aqueous cleavage of the Si-O bond of Si-OH at a corner of the cube Si8O12, whose other corners bear H (a cluster model of SiO2) by F⁻, 3 further explicit waters, etchant at 1 mol/L, associative path; ωB97M-V/C-PCM//B3LYP-D4 (remark: this method missed its lab check); Gibbs free energy of the reactant complex relative to the separated reactants at 25 °C 17.4 kJ mol⁻¹; relative Gibbs energy of TS1 (Si-F formation, 25 °C, separated reactants taken as zero) 45.6 kJ mol⁻¹; Gibbs free energy change for forming the intermediate adduct from the separated reactants at 25 °C 17.1 kJ mol⁻¹; free energy of the second transition state (Si–O bond breaking) relative to the isolated reactants at 25 °C 109.1 kJ mol⁻¹; ΔG of the product complex vs. separated reactants (25 °C) 98.7 kJ mol⁻¹
bare GaAs(110), C atom (bonded to 3 H and C; one of 4 alike) of intact adsorbed Si(OEt)4, coverage 0.74 per nm²; HSE06 ΔSCF on r²SCAN+rVV10 geometries (remark: not checked against measurements); ΔBE(C 1s) relative to the C bonded to 3 H and C in gaseous tetraethyl orthosilicate -0.01 eV
Ni2Al3 in P-3m1, Sn migration by the vacancy mechanism, starting from Sn on Ni's site and a vacancy of Ni, whose lowest pair has Sn moved to Al's site; RPBE on r²SCAN geometries (remark: not checked against measurements; an upper bound; activation energies built on it missed their lab check); barrier to migration parallel to the (001) plane 2.39 eV; upper limit on the migration energy for diffusion in all three dimensions 2.70 eV; energy of the highest solute–vacancy exchange transition state above the lowest-energy solute–vacancy pair 1.79 eV
Re(C<sub>2</sub>H<sub>5</sub>)F<sub>5</sub>···Zn(C<sub>2</sub>H<sub>5</sub>)F product complex formed by gas-phase ligand exchange between ReF<sub>6</sub> and Zn(C<sub>2</sub>H<sub>5</sub>)<sub>2</sub>, doublet; ωB97X-D3(BJ); α minus β electron population on the first reactant's atoms 1.01
vitreous As<sub>2</sub>Se<sub>3</sub>, reaction As-Se + NH3 → As-NH2 + H-Se of one molecule with one As-Se bond, mean over 3 typical bonds; PBE0-D3(BJ) on r²SCAN+rVV10 geometries (remark: barely checked against measurements; a learned potential made the glass; probably about 0.2 eV too low, to judge by coupled cluster on molecules; at some sites the attacked bond doesn't fully break; a higher saddle may lie on the way; at some sites a higher saddle may lie on the way); E<sub>TS</sub> (vs. free gas + empty glass) 1.35 eV
vacant O site near the interface of the ZrO<sub>2</sub>/SiO<sub>2</sub> stack on the (001) face of Si, 2.8 Å into the amorphous ZrO2 from interface 3, the second interface of SiO2 with ZrO2, at a site bonded to 4 Zr; r2SCAN (remark: one site in one model; a metastable level in HSE06; the glass itself may hold the carrier; the same calculation in HSE06 missed its lab check); thermodynamic charge-state transition energy (+1/0) from the top of the silicon valence band 0.15 eV
reaction Rh(acac)(cod)* → Rh(acac)* + cod* on Rh(111) precovered with 23.5 B per nm², 1.57 nm² cell, acac: acetylacetonate, cod: 1,5-cyclooctadiene; harmonic transition-state theory on RPBE//rev-vdW-DF2 (remark: the layer has a lower arrangement that the search missed; the barrier may be far too high, as the path may not begin at the reactant's lowest pose; the surface itself rearranges; the layer rearranges into a higher form than its reference, and a lower one may exist; the search may have missed a lower arrangement of the layer; the path may rise further; only an estimate, as no saddle converged; may be too fast, as any rise to the separated fragments isn't counted); base-10 logarithm of the reactive sticking coefficient at 300 °C -9.4
bare Nb(110), ordered monolayer of the thiol C8H18S (R-SH → RS* + ½ H2, R = octyl), 4.34 molecules per nm², 1 per cell; optB88-vdW on rev-vdW-DF2 geometries (remark: this kind of calculation missed its lab check; such changes were mostly too negative; noisy by about 0.05 eV); work-function modification Δϕ due to the coating -2.10 eV
alpha-Al2O3 in R-3c, Si on Al's site next to Y on Al's site, charge -1, atom: Si with 3 O at 1.76 Å, part of the defect; PBEsol ΔSCF on r²SCAN geometries (remark: such values missed their lab check; the frozen core may make Si's shifts 10 to 20% too large); Si 2p BE shift referenced to the silicon-on-aluminum defect with charge +1 -3.56 eV
Ge(100)-(2×1), with one H on each dimer atom, after replacing 4.7 H per nm² by F, reaction H(surface) + HF(g) → F(surface) + H2(g), 1.28 nm² cell; HSE06//r²SCAN+rVV10 (remark: r2SCAN+rVV10 missed its lab check on metals); cumulative average reaction energy up to this coverage, starting from zero -0.12 eV; average ΔE of reaction over the coverage range from 3.1 per nm² to the present coverage -0.02 eV
polar o-HfO<sub>2</sub> with 12.5% of the cations replaced by Ce, (001) film at -2% biaxial strain, one quasi-random Hf28Ce4O64 cell, uniform polarization reversal through the tetragonal structure; r²SCAN+rVV10 (remark: not checked against measurements); polarization switching barrier 61.3 meV per formula unit; energy offset of the reversed-polarization state from the starting state, without dopant migration 5.4 meV per formula unit; P<sub>s</sub> = ΔP/2 along the c axis 54.0 μC/cm²
zinc-blende ZnSe in F-43m, Al on Zn's site next to Li on Zn's site, charge 0, Cs symmetry; PBEsol at r²SCAN's lattice; average Li–Se bond length (4 bonds of the defect Li, 64-site supercell, single k-point) 2.479 Å; average Al–Se bond length (4 bonds of the defect Al, 64-site supercell, single k-point) 2.424 Å
F dopant at the O site of amorphous In-Zn-O with cation ratio In:Zn = 5:1, at an O site originally bonded to Zn at 1.97 Å, Zn at 2.01 Å, In at 2.16 Å, In at 2.18 Å; HISS (remark: a learned potential made the glass; not checked against measurements; one site in one model); Fermi level, counted upwards from the conduction band minimum, at which the ion takes two electrons and parts into a neutral O vacancy and a distant ion (charge +1) 1.08 eV
α-cristobalite SiO2(101) with 4.9 single silanols per nm², band of the Hf-O stretch of O bonded to Hf (one mode per cell) at the reacting site after the step O-HfCl3* + O → O-HfOCl2* + Cl (earlier: HfCl4 binds at O-H and loses Cl as HCl), 1.6 nm² cell; PBEsol (remark: not checked against measurements; the product may have lower forms); surface-normal component of the infrared intensity per cell 8.9 km/mol
BaF<sub>2</sub>(111) surface, reaction Ba* + 2 F* + pyridine(g) → Ba vacancy + BaF2(py)(g) (py = pyridine) at a top Ba atom (originally bonded to 7 F), 1.48 nm² cell; r²SCAN+rVV10 (remark: not checked against measurements); ΔE<sub>rxn</sub> per atom removed (overall reaction) 5.25 eV
the gas-phase dissociative electron attachment e⁻ + SnF4(NH3) → SnF4⁻ + NH3; CCSD(T)//ωB97X-D3(BJ) (remark: not checked against measurements); thermochemical onset at 0 K -1.16 eV
single gallium atom on the (100) face of palladium; RPBE (remark: the same calculation in r2SCAN+rVV10 missed its lab check on barriers; the slab's magnetism may be an artefact); adatom migration barrier for hopping in the most favorable direction 0.777 eV; adatom–surface atom exchange barrier, E<sub>ex</sub> 0.590 eV
mono-H diamond(100)-(2×1), one H per dimer atom, etch step (*C)2(*CH)CH + OH(g) → (*C)2(*CH)C• + H2O(g) (OH• taking H), 1.01 nm² cell; RPBE//r²SCAN+rVV10 (remark: r2SCAN+rVV10 missed its lab check on barriers; no saddle was found; semilocal DFT tends to lower or remove radicals' barriers; the barrier from the intact adsorbed state is unknown); overall barrier including desorption (largest rise from any state to a later one) 0.10 eV
Si(111), with one H on each top Si atom, band of the symmetric Si-C stretch of CH3 bonded to Si (mixed with the bend of SiH bonded to three Si; one mode per cell) at the reacting site after the step Si-H* + SiMe3(NMe2) → Si-SiMe3* + HNMe2, 1.2 nm² cell; r²SCAN+rVV10 (remark: not checked against measurements; the product may have lower forms); surface-normal component of the infrared intensity per cell 3.5 km/mol
the (103)[010] symmetric tilt grain boundary in C11b MoSi2, pulled along its normal at 0 K with the lateral lattice held, 36-site bicrystal 3.2 Å across at its narrowest with boundaries 12 Å apart, 450 eV cutoff; r2SCAN; ½(σ<sub>xx</sub> + σ<sub>yy</sub>) at peak σ<sub>zz</sub>, z along the loading normal, tension positive 8.3 GPa; tangential stress on the boundary plane at the peak normal stress 0.0 GPa
pristine C54 TiSi<sub>2</sub>(001), surface Ti atom (bonded to 7 Si, and to O of the adsorbate; 0.1 Å below the adsorbate-free surface's top heavy atom; one of 2 alike) beside reacted SO2 (split into 2 × O (on Si and Ti) and S (on Si and Ti)), coverage 0.64 per nm²; PBEsol ΔSCF on r²SCAN+rVV10 geometries (remark: its lab check passed, but had no case like this; the thin slab distorts; the surface is metastable, as it has a lower form; its calibration, in a metal, may not carry over; other products may be lower); Ti 2p3/2 binding energy (referenced to the Fermi level, calibrated to one measured line) 453.83 eV
niobium diboride in P6/mmm, vacancy-assisted Ta migration, on Nb's site, paired with a vacancy of Nb; RPBE on r²SCAN geometries (remark: the same calculation in r2SCAN missed its lab check); activation energy of diffusion at a fixed vacancy concentration 6.04 eV
cuprite cuprous oxide, complex of a Cl atom occupying an O lattice site and a N atom occupying an O lattice site, charge 0; r2SCAN; Bader partial charge q on one copper atom lying 5.1 Å from the defect center 0.55 e; Bader partial charge q on one copper atom lying 5.2 Å from the defect center 0.55 e; Bader partial charge q on one copper atom lying 5.7 Å from the defect center 0.55 e
beta-gallium oxide in C2/m, complex of a Li atom occupying a Ga lattice site and a S atom occupying an O lattice site, charge +1, spin 1/2, on the Ga site with 4 O at a mean 1.84 Å and the O site with 3 Ga at a mean 1.91 Å, about C1 symmetry, nucleus: O with 1 S at 1.59 Å, 1 Ga at 1.94 Å and 1 Li at 1.94 Å, 1.59 Å from the atom with the most spin; PBEsol on HSE06 geometries (remark: this charge is never the stable one); isotropic ¹⁷O HFCC -6.63 MHz; electron–nuclear dipolar coupling constant T for ¹⁷O (A∥ = A<sub>iso</sub> + 2T) -23.6 MHz; electric quadrupole interaction constant eQV_zz/h of O-17 -9.38 MHz; site spin magnetisation (Voronoi-cell integration) 0.137 electrons
amorphous In-Ga-Zn oxide (In:Ga:Zn = 10:1:1), Ga atom (neighbours O at 1.83, 1.85 and 1.87 Å; H at 1.64 Å; nearest metal Ga at 2.98 Å; 1.64 Å from the defect) at an O vacancy holding two H (charge +2; as one H on metal and a hydroxyl; the missing O was bonded to 2 Ga and 1 Zn; nearest metals Ga at 1.8 Å, Zn at 1.9 Å, Ga at 2.8 Å, Ga at 3.2 Å and In at 3.5 Å); r²SCAN ΔSCF (remark: not checked against measurements; a learned potential made the glass; without the cell's charged background, about 0.2 eV higher per unit of positive charge); Ga 2p core-level shift (CLS) from the mean Ga binding energy in the pristine film 0.04 eV
CNH<sub>2</sub>* → CNH* + H* on Pt(111); RPBE//rev-vdW-DF2; transition-state energy relative to the adsorbed reactant 1.64 eV
the reaction SiI2N(CH3)2* → SiIN(CH3)2* + I* on Si-terminated HfSi(210) (axes b < c < a); optB88-vdW//rev-vdW-DF2 (remark: not checked against measurements); ΔE<sub>rxn</sub> (species adsorbed separately) -0.39 eV
reaction Ir(C2H4)2(acac)(g) + 14 HCOOH(g) → Ir(s) + 23 CO(g) + 29/2 H2(g) + 7 H2O(g), acac: acetylacetonate; ωB97M-V with measured sublimation enthalpies (remark: this method missed its lab check); Δ<sub>r</sub>H(298 K) 14.75 eV
indium gallium oxide (amorphous, 1 In per 1 Ga), O atom (bonded to 1 In and 2 Ga; 3.97 Å from the defect) at interstitial H (charge +1; as a hydroxyl; nearest metals Ga at 2.3 Å, Ga at 2.5 Å, In at 2.7 Å, In at 2.8 Å and Ga at 3.3 Å); HSE06 on r²SCAN geometries (remark: such values missed their lab check; a learned potential made the glass; includes a lasting rearrangement of the glass); NQCC C_Q for ¹⁷O 5.64 MHz
the aqueous cleavage of the Si-O bond of Si(OH)3-OSi(NH2)3 (a cluster model of silicon oxynitride) by HF, 3 further explicit waters, etchant at 1 mol/L, associative path; ωB97M-V/SMD//B3LYP-D4 (remark: this method missed its lab check); gas-phase electronic contribution to ΔG‡ at 25 °C 62.5 kJ mol⁻¹; contribution of implicit solvation to the free energy of activation at 25 °C -26.4 kJ mol⁻¹; zero-point correction to the Gibbs free energy barrier at 25 °C 3.6 kJ mol⁻¹; thermal enthalpy component of the free energy barrier at 25 °C -2.4 kJ mol⁻¹; −TΔS‡ at 25 °C 4.8 kJ mol⁻¹
bixbyite indium oxide, complex of a N atom occupying an O lattice site and a H interstitial defect, net spin 1 μB at charge +3 and 0 μB at charge +2, in a metastable form at charge +3; HISS (remark: it has rearranged away from the named sites; one charge is never the lowest (negative U); the pair isn't bound at some charges; such values missed their lab check); lattice relaxation energy in charge state +3, starting from the relaxed structure of charge state +2 1.41 eV; lattice relaxation energy in charge state +2, starting from the relaxed structure of charge state +3 1.53 eV
missing Si atom near the SiO<sub>2</sub>/4H-SiC(1-100) interface, 5.5 Å into the 4H-SiC from interface 1, at a site bonded to 4 C; HSE06 (remark: one site in one model; this method missed its lab check); effective correlation energy U (negative for negative-U behavior), charge state -2 0.41 eV; effective correlation energy U (negative for negative-U behavior), charge state -3 0.45 eV